Computed values

Compound, Space group, System, Functional, Result
ordered Sn0.3Si0.7, "R3m, rhombohedral", -3% biaxial strain in the (0001) plane, PET-OMAD-S (machine-learned potential), E_strained − E_unstrained 19.30 meV per atom; avg. in-plane stress (+ = tension) -4.423 GPa
WS2, -, "sheet, -2% biaxial strain in its plane", GFN1-xTB (tight binding), E_strained − E_unstrained 10.80 meV per atom; average in-plane stress (tensile positive) -3.032 N/m